crystal; system; theory; remark; barrier along the proposed path, relative to the adsorbed reactant [eV]
the reaction Ru(chd)(CO)3* → Ru(cyclo[CH2CHCHCHCHCH])(CO)3* + H* on Ru(10-15) precovered with 1.2 chd per nm²; 1.69 nm² cell, chd: 1,3-cyclohexadiene; r2SCAN+rVV10//rev-vdW-DF2; "the same calculation in rev-vdW-DF2 missed its lab check on clean surfaces' barriers; an adsorbed state may be short-lived; no saddle, as the path falls straight to the products"; 0.21